{"compound": "MgY₂HfO₆", "space_group": "R3", "system": "neutral Mg-on-Hf antisite defect, 40-atom supercell", "method": "HSE06", "total spin magnetic moment of the cell [μ_B]": 2}
{"compound": "Ta5GaB2", "space_group": "Fmmm", "system": "neutral Ga-on-Ta antisite (3-fold site), 32-atom cell", "method": "r2SCAN+D3(BJ)", "density of states within about 0.4 eV of the Fermi energy [states/eV per atom]": 0.436}
{"compound": "Nb6FeSn", "space_group": "Pm-3", "system": "Ti substituting for Nb, 1 in 24", "method": "r2SCAN", "substitutional energy [eV]": -1.99}
{"compound": "MgZnSn₃O₈", "space_group": "Cm", "method": "PBEsol", "calculated widest band gap in the vicinity of the Fermi level [eV]": 1.912, "calculated occupied-unoccupied gap [eV]": 1.912}